a-Si3N4 slab terminated by NH2 (4.3 nm⁻²) and NH (4.3 nm⁻²), Mo(CO)6 adsorbed on a full inhibitor layer of benzenethiol (bound by PhSH + NH2* → C6H5S* + NH3; 3.4 per nm²), less one molecule per cell,, 1.16 nm² slab cell, gas phase at 10 Pa / transition-state theory on rev-vdW-DF2//r²SCAN+rVV10 (remark: not checked against measurements; one patch of a glass that a learned potential made; the slab has a lower form; with estimated vibrations) / log10 of the equilibrium fractional coverage of the molecular (non-dissociated) precursor state at 250 °C, ignoring its reactions -9.5
methylated amorphous SiO2 with 2.8 Si-CH3/nm² and 1.4 OH/nm² (model of SiOCH), benzoic acid adsorbed, 1.45 nm² slab cell, gas phase at 10 Pa / transition-state theory on ωB97M-V//r²SCAN+rVV10 (remark: not checked against measurements; one patch of a glass that a learned potential made; the slab may have a lower form) / log10 of the equilibrium fractional coverage of the molecular (non-dissociated) precursor state at 250 °C, ignoring its reactions -5.9
clean W(110) surface, tetrakis(dimethylamido)hafnium adsorbed on a full inhibitor layer of butanethiol (bound by BuSH → C4H9* + S* + ½ H2; 2.7 per nm²), less one molecule per cell,, 1.48 nm² slab cell, gas phase at 10 Pa / transition-state theory on rev-vdW-DF2//r²SCAN+rVV10 (remark: not checked against measurements; the inhibitors move aside, over an unknown barrier; with estimated vibrations) / log10 of the equilibrium fractional coverage of the molecular (non-dissociated) precursor state at 250 °C, ignoring its reactions -9.6